Within PBEsol, AuRb3C4N4 in R3c, no. 161 is found to have an elastic stiffness coefficient c33 of 27.20 GPa, an elastic stiffness coefficient c44 of 4.54 GPa, a ν_VRH of 0.341, a polycrystalline P-wave velocity of 2.345 km/s, a transverse elastic wave velocity in the polycrystal of 1.151 km/s and a Debye temperature from elastic constants of 137.1 K.

CuSr2 in I4/mcm, no. 140 was studied in PBEsol, where its elastic stiffness coefficient c33 equals 38.79 GPa, its elastic stiffness coefficient c44 equals 7.50 GPa, its orientationally averaged unscreened plasma frequency equals 3.385 eV, its Drude ħω_p (ab-plane component) equals 3.359 eV, its intraband plasma frequency ωp (E ∥ c) equals 3.434 eV and its product of resistivity and electron mean free path, averaged over directions equals 19.02 10⁻¹⁶ Ω m².

Within PBEsol, AuCuSr4 in P4/mmm, no. 123 is found to have an elastic stiffness coefficient c33 of 51.83 GPa, an elastic stiffness coefficient c44 of 0.63 GPa, an orientationally averaged unscreened plasma frequency of 3.236 eV, a Drude ħω_p (ab-plane component) of 3.147 eV, an intraband plasma frequency ωp (E ∥ c) of 3.409 eV and a product of resistivity and electron mean free path, averaged over directions of 18.79 10⁻¹⁶ Ω m².

AgPdN2 in P6_3/mmc, no. 194 was studied in PBEsol, where its elastic stiffness coefficient c33 equals 418.7 GPa, its elastic stiffness coefficient c44 equals 29.08 GPa, its ν_VRH equals 0.386, its polycrystalline P-wave velocity equals 5.375 km/s, its transverse elastic wave velocity in the polycrystal equals 2.317 km/s and its Debye temperature from elastic constants equals 337.5 K.

PbBeN2 in I-42d, no. 122 was studied in LDA, where its elastic stiffness coefficient c33 equals 211.4 GPa, its elastic stiffness coefficient c44 equals 112.2 GPa, its ν_VRH equals 0.273, its polycrystalline P-wave velocity equals 5.489 km/s, its transverse elastic wave velocity in the polycrystal equals 3.066 km/s and its Debye temperature from elastic constants equals 448.3 K.

Within PBEsol, Fr2MoOBr5 in I4mm is found to have an elastic stiffness coefficient c33 of 16.79 GPa, an elastic stiffness coefficient c44 of 6.93 GPa, a maximum atom-resolved spin moment of 0.434 μB, a ν_VRH of 0.271, a polycrystalline P-wave velocity of 1.838 km/s and a transverse elastic wave velocity in the polycrystal of 1.031 km/s.

Within PBEsol, Pd3Sn2S2 in R-3m is found to have an elastic stiffness coefficient c33 of 170.9 GPa, an elastic stiffness coefficient c44 of 27.93 GPa, a ν_VRH of 0.355, a polycrystalline P-wave velocity of 3.791 km/s, a transverse elastic wave velocity in the polycrystal of 1.796 km/s and a Debye temperature from elastic constants of 226.1 K.

TiZrHfN2 in R3m, no. 160 was studied in PBEsol, where its elastic stiffness coefficient c33 equals 391.9 GPa, its elastic stiffness coefficient c44 equals 99.50 GPa, its orientationally averaged unscreened plasma frequency equals 2.893 eV, its Drude ħω_p (ab-plane component) equals 2.514 eV, its intraband plasma frequency ωp (E ∥ c) equals 3.530 eV and its product of resistivity and electron mean free path, averaged over directions equals 20.42 10⁻¹⁶ Ω m².

Al2BaH2 in P-3m1, no. 164 was studied in HSE06, where its elastic stiffness coefficient c33 equals 51.95 GPa, its elastic stiffness coefficient c44 equals 41.36 GPa, its ν_VRH equals 0.149, its polycrystalline P-wave velocity equals 5.174 km/s, its transverse elastic wave velocity in the polycrystal equals 3.323 km/s and its Debye temperature from elastic constants equals 411.4 K.

Within PBEsol, In2Zn2YLa in P-3m1, no. 164 is found to have an elastic stiffness coefficient c33 of 82.63 GPa, an elastic stiffness coefficient c44 of 51.52 GPa, an orientationally averaged unscreened plasma frequency of 3.537 eV, a Drude ħω_p (ab-plane component) of 3.957 eV, an intraband plasma frequency ωp (E ∥ c) of 2.493 eV and a product of resistivity and electron mean free path, averaged over directions of 18.10 10⁻¹⁶ Ω m².

V2Ti4CN5 in P3m1, no. 156 was studied in PBEsol, where its elastic stiffness coefficient c33 equals 669.0 GPa, its elastic stiffness coefficient c44 equals 115.8 GPa, its ν_VRH equals 0.267, its polycrystalline P-wave velocity equals 9.562 km/s, its transverse elastic wave velocity in the polycrystal equals 5.395 km/s and its Debye temperature from elastic constants equals 857.0 K.

Within PBEsol, Sn2Mo in I4/mcm, no. 140 is found to have an elastic stiffness coefficient c33 of 261.0 GPa, an elastic stiffness coefficient c44 of 79.49 GPa, an orientationally averaged unscreened plasma frequency of 3.208 eV, a Drude ħω_p (ab-plane component) of 3.407 eV, a product of resistivity and electron mean free path, averaged over directions of 23.03 10⁻¹⁶ Ω m² and a ρλ perpendicular to the c-axis of 21.27 10⁻¹⁶ Ω m².